According to r2SCAN+rVV10, the band of the C-H stretch of CH3 bonded to N (the 3rd highest in wavenumber of 4 such; one mode per cell) at the reacting site after the step N-H* + Hf(NEtMe)4 → N-Hf(NEtMe)3* + HNEtMe on (0001) surface of β-Si₃N₄ bearing 6.0 NH₂ and 6.0 NH per square nanometer (1.5 nm² cell) (remark: the product may have lower forms) has an average bond length for the stretching mode of 1.099 angstrom and a Cartesian force constant of the bonded pair projected onto the bond axis of 27.6 eV/Å².
At the GGA-PBEsol level, the band of the symmetric C-H stretch of CH2 bonded to C and Si (mixed with the symmetric C-H stretch of CH2 bonded to two C; one mode per cell) at the reacting site after the step O-H* + Si(nPr)Cl3 → O-Si(nPr)Cl2* + HCl on amorphous SiO₂ with 4.1 OH/nm² (1.5 nm² cell) (remark: one small patch, and a learned potential made the glass; the product may have lower forms) shows an average bond length for the stretching mode of 1.108 angstrom.
According to rev-vdW-DF2, the band of the Si-H stretch of SiH bonded to three Si (4 modes per cell) at the reacting site before the step Si-H* + MoO2Cl2 → Si-MoO2Cl* + HCl on Si(111), with one H on each top Si atom (1.2 nm² cell) has an average bond length for the stretching mode of 1.508 angstrom.
At the rev-vdW-DF2 level, the band of the symmetric N-H stretch of weakly hydrogen-bonded NH2 bonded to Al (6 modes per cell) on NH₂/NH₃-terminated AlN(0001) (3:1 ratio, all surface Al atoms capped) (1.0 nm² cell) (remark: the slab has an unscreened polarization field) shows an average bond length for the stretching mode of 1.021 angstrom.